Computed values

Within PBEsol, a neutral Mg vacancy (V(Mg)) (site 2 of 5) in InAgMg14 [P4/mmm] (32-atom cell, from the pure elements) is found to have an energy of formation of 0.9 eV.